Calculated properties

Q: What does HSE06@PBE give for InNaSe₂ (R-3m) (+3.6% (0001) biaxial strain, out-of-plane dimension fixed)?
A: The theoretical E_gap is 1.61 eV.